First-principles data

Calculations on Zr6ON2 (Pnnm) with DFT-r2SCAN yield an energy of the highest-frequency phonon mode of 61 meV.
Calculations on HP-LaPdSn with PBEsol with spin–orbit coupling yield an energy of the highest-frequency phonon mode of 22 meV.
Calculations on V3Co (Pm-3n) with DFT-r2SCAN yield an energy of the highest-frequency phonon mode of 46 meV.
With PBEsol with spin–orbit coupling, we obtain for ZrRuSb (F-43m) an energy of the highest-frequency phonon mode of 26 meV.
Calculations on LaAuAl3 (I4mm) with DFT-r2SCAN yield an energy of the highest-frequency phonon mode of 43 meV.
Calculations on Sr3Al2Sn2 (Immm) with PBEsol with spin–orbit coupling yield an energy of the highest-frequency phonon mode of 48 meV.
With PBEsol with spin–orbit coupling, we obtain for HfCuSiAs (P4/nmm) an energy of the highest-frequency phonon mode of 44 meV.
With DFT-r2SCAN, we obtain for Ca2Pd2In (C2/c) an energy of the highest-frequency phonon mode of 26 meV.
With DFT-r2SCAN, we obtain for ThRhSn (P-62m) an energy of the highest-frequency phonon mode of 26 meV.
With PBEsol with spin–orbit coupling, we obtain for VWMo (I4mm) an energy of the highest-frequency phonon mode of 39 meV.
With DFT-r2SCAN, we obtain for CaIr2Si2 (I4/mmm) an energy of the highest-frequency phonon mode of 56 meV.
Calculations on Zr2Pd3Cu (P4mm) with DFT-r2SCAN yield an energy of the highest-frequency phonon mode of 30 meV.
With DFT-r2SCAN, we obtain for ScPdSi (Pnma) an energy of the highest-frequency phonon mode of 46 meV.
With DFT-r2SCAN, we obtain for LaRh2Ge2 (I4/mmm) an energy of the highest-frequency phonon mode of 31 meV.
With DFT-r2SCAN, we obtain for DyZn12 (I4/mmm) an energy of the highest-frequency phonon mode of 35 meV.
With DFT-r2SCAN, we obtain for PrAu3Al7 (R-3c) an energy of the highest-frequency phonon mode of 43 meV.
Calculations on SrPd2Al (Pmmn) with DFT-r2SCAN yield an energy of the highest-frequency phonon mode of 41 meV.
With DFT-r2SCAN, we obtain for Ti2GaC MAX phase (P6_3/mmc) an energy of the highest-frequency phonon mode of 85 meV.
Calculations on Zr3C2N (P-3m1) with DFT-r2SCAN yield an energy of the highest-frequency phonon mode of 82 meV.
With DFT-r2SCAN, we obtain for YMg2Pd5 (I4/mmm) an energy of the highest-frequency phonon mode of 43 meV.
Calculations on NbPd6Zn (P4/mmm) with DFT-r2SCAN yield an energy of the highest-frequency phonon mode of 30 meV.
With PBEsol on HSE06 bands with spin–orbit coupling, we obtain for holes in CdZnTe2 (P-4m2) an energy of the highest-frequency phonon mode of 24 meV.
With PBEsol on HSE06 bands with spin–orbit coupling, we obtain for holes in 4H-SiC an energy of the highest-frequency phonon mode of 121 meV.
Calculations on Sc2Rh5ZnB2 (P4/mbm) with DFT-r2SCAN yield an energy of the highest-frequency phonon mode of 78 meV.